DFT results

Task: estimate the TASK on r2SCAN geometries result for F_O-doped α-Ga2O3 (R-3c) at 4.17% O-site occupancy (2.6×10^21 cm^-3) (periodic array of neutral dopants, at the undoped r2SCAN lattice, no spin-orbit coupling) (remark: not checked against measurements).
Answer: Fermi level above the conduction band edge 1.721 eV

Task: estimate the LAK on r2SCAN geometries result for a Zn atom (bonded to 4 O; 3.90 Å from the defect) at interstitial H (charge +1; as a hydroxyl; nearest metals Ga at 2.5 Å, In at 2.5 Å, Ga at 2.8 Å, Zn at 2.9 Å and In at 2.9 Å) in amorphous In-Ga-Zn oxide (In:Ga:Zn = 2:1:3) (remark: such values missed their lab check; a learned potential made the glass).
Answer: quadrupole coupling C_Q of ⁶⁷Zn 36.9 MHz

Q: What does harmonic transition-state theory on optB88-vdW//rev-vdW-DF2 give for the reaction Zn(C2H5)2* → Zn(C2H5)* + C2H5* on Mo(110) precovered with 2.3 acac per nm² (1.75 nm² cell, acac: acetylacetonate) (remark: the same calculation in rev-vdW-DF2 missed its lab check on clean surfaces' barriers; it may split as it lands; the layer has a lower arrangement that the search missed; may be too fast, as any rise to the separated fragments isn't counted)?
A: The log10 of the forward rate constant in s⁻¹ (200 °C) is 12.2, the log10 of the forward rate constant in s⁻¹ (300 °C) is 12.5 and the log10 of the forward rate constant in s⁻¹ (400 °C) is 12.6.

Q: What does DFT (PBEsol) give for a single Mn adatom on bare GaAs(110) (remark: the same calculation in r2SCAN+rVV10 missed its lab check on metal adatoms)?
A: The adsorption energy from the free atom (negative if bound) is -2.595 eV.

Task: estimate the PBEsol on rescaled r2SCAN geometries result for an additional H atom in a-W4N (in one cell, at the highest saddle of the easiest endless path, with nearby atoms W 1.76, W 1.77, W 1.79 Å away, without zero-point energy) (remark: not checked against measurements; for H in metallic glasses such barriers are mostly above the measured ones; a learned potential made the glass).
Answer: activation energy of permeation (per atom, from H2 gas) 0.69 eV and activation energy of diffusion 1.07 eV

Task: estimate the RPBE//rev-vdW-DF2 result for the reaction MoH(Cp)* → Mo(Cp)* + H* on Si-terminated Mo5Si3(110) (remark: this method puts whole depositions too far uphill).
Answer: reaction energy (each species adsorbed separately) -0.11 eV

Q: What does rev-vdW-DF2 give for the decomposition of surface-bound SiH2Cl2 to surface-bound SiHCl2 and H on Si-terminated IrSi(011) (b < a < c) bearing an F precoverage of 5.1 per nm² (1.57 nm² cell) (remark: this method missed its lab check on clean surfaces' barriers; the clean surface's value is doubtful)?
A: The energy of the transition state less that on the clean surface, both relative to the gas is -0.10 eV.

Q: What does r2SCAN+rVV10 give for the reaction H* → H(g) (desorption of a radical) at a surface N atom on InN(000-1) surface with hydrogen adatoms (H on three top atoms in four, 1.30 nm² cell)?
A: The length of the N-H bond before it breaks is 1.02 Å.

Q: What does r2SCAN on r2SCAN+rVV10 geometries give for a C atom (bonded to O and 2 C) of intact adsorbed hexafluoroacetylacetone (enol) on bare (0001)-oriented slab of hexagonal La2O3 (coverage 0.83 per nm²)?
A: The Bader charge of C (ground state) is 0.68 e.

Task: estimate the PBEsol on HSE06 geometries result for Li on Ga's site next to Mn on Ga's site in wurtzite GaN in P63mc (charge 0, spin 1, about Cs symmetry, nucleus: Ga with 4 N at 1.93 to 2.01 Å, 3.2 Å from the atom with the most spin, mean of 2 alike) (remark: the isotropic part lacks core polarization).
Answer: isotropic ⁶⁹Ga hyperfine coupling a 28.8 MHz and axial ⁶⁹Ga hyperfine coupling b (A∥ = a + 2b) 2.54 MHz

Task: estimate the rev-vdW-DF2 result for MoF4 on Si-precovered (17.7 nm⁻²), Si-terminated Mo3Si(110) (1.35 nm² cell) (remark: this method missed its lab check on clean surfaces; the surface itself rearranges; a bond is so stretched that an adsorbate may be little more than its pieces; the search may have missed a lower arrangement of the layer; the clean surface was searched harder than the layer).
Answer: change in adsorption energy from the clean surface (positive if weaker) 1.41 eV

Task: estimate the DD-r2SCAN result for a N interstitial (N_i) in corundum (aluminum oxide) (net spin 1 μB at charge 0 and 0 μB at charge -1, in a metastable form at charge -1) (remark: such barriers missed their lab check, and real ones can be far lower).
Answer: classical capture barrier from the configuration-coordinate curves (electron capture at charge 0) 1.76 eV, Marcus capture barrier (electron capture at charge 0) 1.66 eV and Marcus capture barrier (hole capture at charge -1) 1.55 eV

Q: What does r2SCAN on r2SCAN+rVV10 geometries give for a C atom (in C5H7O2; bonded to O and 2 C; one of 2 alike) of reacted acetylacetone (enol) (split into C5H7O2 (on Si) and H (on N)) on pristine β-Si3N4(10-10) (coverage 0.76 per nm²) (remark: other products may be lower)?
A: The Bader charge of C (ground state) is 0.58 e.

Q: What does r2SCAN on HSE06 geometries give for the P-vacancy pair (P_In–v_In) in zinc blende indium(III) phosphide in F-43m, no. 216 (charge 0, spin 1/2, about Cs symmetry, nucleus: In with 4 P at 2.55 to 2.57 Å, 2.55 Å from the atom with the most spin) (remark: a lower, rearranged state exists; the isotropic part lacks core polarization; in a test radical the isotropic part was over 25% off the all-electron value)?
A: The isotropic ¹¹⁵In hyperfine coupling a is -85.8 MHz and the axial ¹¹⁵In hyperfine coupling b (A∥ = a + 2b) is -1.31 MHz.

Q: What does ωB97M-V/SMD//B3LYP-D4 give for the second transition state in the aqueous cleavage of the Ge-Ge bond of Ge(OH)2F-GeH3 (a cluster model of germanium) by F⁻ (3 further explicit waters, etchant at 1 mol/L, associative path; at this point: Ge-F forms)?
A: The Ge-Ge Wiberg bond order (bond to the leaving group) is 0.89, the intrinsic atomic orbital charge on the central Ge is 1.38 e, the intrinsic atomic orbital charge on the leaving Ge is 0.20 e and the Ge-F Wiberg bond order (forming bond) is 0.17.

Task: estimate the PBEsol on HSE06 geometries result for a Ca interstitial (Ca_i) in diamond cubic silicon in Fd-3m, no. 227 (charge 0, spin 1, about C3v symmetry, nucleus: Si with 4 Si at 2.31 to 2.49 Å and 1 Ca at 2.56 Å, 2.56 Å from the atom with the most spin, mean of 3 alike) (remark: probably depends on the cell's size).
Answer: net spin on the atom (in its Voronoi cell) 0.029 electrons

Task: estimate the optB86b-vdW on r2SCAN geometries result for Ti on Au's site in Au in Fm-3m (remark: not checked against measurements; a moment differs between the k-meshes).
Answer: solution energy (against bulk Ti) -1.17 eV

Q: What does r2SCAN on HSE06 geometries give for the Nb-F pair (Nb_Hf–F_i) in baddeleyite-type hafnia (charge -2, spin 1, about C1 symmetry)?
A: The net spin on all the F atoms is 0.01 electrons, the net spin on all the Hf atoms is 0.14 electrons, the net spin on all the Nb atoms is 1.43 electrons and the net spin on all the O atoms is 0.43 electrons.

Q: What does r2SCAN meta-GGA give for Zn migration by the vacancy mechanism in TaN in P-6m2 (on N's site, paired with a vacancy of N) (remark: not checked against measurements; may not be converged with the cell's size)?
A: The solute-vacancy binding energy (positive if they attract) is 0.91 eV.

Q: What does r2SCAN meta-GGA give for an O atom (bonded to 2 In and 2 Zn; 2.70 Å from the defect) at interstitial H (charge -1; as H on metal; nearest metals In at 1.8 Å, In at 2.2 Å, Zn at 2.4 Å, Ga at 3.1 Å and Ga at 3.3 Å) in amorphous InGaZnO4 (remark: such values missed their lab check; a learned potential made the glass; usually not the lowest form at this charge; includes a lasting rearrangement of the glass)?
A: The quadrupole coupling C_Q of ¹⁷O is 1.56 MHz and the field-gradient asymmetry η is 0.44.

Q: What does r2SCAN meta-GGA give for an unsupported (11-20) film with a thickness of 1.13 nm, made of MoP (molybdenum phosphide) in P-6m2, no. 187 (7 atomic layers, with 5.6 F atoms/nm² adsorbed in an ordered layer on the top face) (remark: magnetic here, unlike the bulk, perhaps spuriously)?
A: The height of F above the film's highest atom is 1.56 Å and the shortest distance from adsorbed F to Mo is 1.88 Å.

Task: estimate the r2SCAN+rVV10 result for the reaction O-Pd(acac)* + HCOOH → O-Pd(O2CH)* + Hacac (co-reactant's ligand exchange; following O-H* + Pd(acac)2 → O-Pd(acac)* + Hacac; the grafted Pd is bonded to one O and one OH of the surface) on (101) face of α-cristobalite (SiO2) bearing 4.9 single silanols (≡Si–OH) per square nanometre (1.63 nm² cell).
Answer: highest occupied level of the slab (before the step, relative to vacuum) -5.84 eV, lowest unoccupied level of the slab (before the step, relative to vacuum) -3.20 eV, change in the cell's outward dipole (at the transition state, from the surface before the step) -0.20 e Å and Hirshfeld charge of the reacting Pd atom (at the transition state) 0.57 e

Task: estimate the rev-vdW-DF2 result for the reaction Ru(cymene)(chd)* → Ru(cymene)* + chd* on Ru(0001) precovered with 10.1 H per nm² (1.59 nm² cell, chd: 1,3-cyclohexadiene, cymene: p-cymene) (remark: this method missed its lab check on clean surfaces' barriers; the layer rearranges into a higher form than its reference, and a lower one may exist; the search may have missed a lower arrangement of the layer; the path may rise further; only an estimate, as no saddle converged).
Answer: activation barrier from the adsorbed reactant 1.21 eV

Task: estimate the HSE06 hybrid DFT result for a Ni substitutional on Al (Ni_Al) in ordered AlSb0.5As0.5 in P-4m2, no. 115 (an ordered alloy) (remark: this method missed its lab check on levels).
Answer: zero phonon line (electron capture at charge 0) 0.99 eV, relaxation energy (electron capture at charge 0) 0.21 eV, mean phonon energy (electron capture at charge 0) 32 meV, lower bound on the Huang Rhys factor (electron capture at charge 0) 6.6, classical barrier to nonradiative capture (electron capture at charge 0) 0.74 eV and emission peak if radiative (electron capture at charge 0) 0.78 eV